First-principles data

Calculations on K2S2O4ClF (Pm, #6) (-1% uniaxial deformation along [100]) with DFT-PBEsol yield an energy relative to the unstrained cell of 0.331 meV/atom and a uniaxial stress, positive in tension of -0.349 GPa. Calculations on TaSSe (P-6m2, #187) (lattice parameters set to ReSSe values) with DFT (LDA) yield a density of states within about 0.2 eV of the Fermi level of 0.970 states/eV per atom. Calculations on Al2AsP (P-4m2) with DFT-PBE yield a calculated band gap of 1.27 eV. With PBE+D3(BJ), we obtain for PtSSe (P21/m, #11) a shear modulus (Hill average) of 44.48 GPa, a Young's modulus (Hill average) of 108.2 GPa and a Poisson's ratio (Hill average) of 0.217.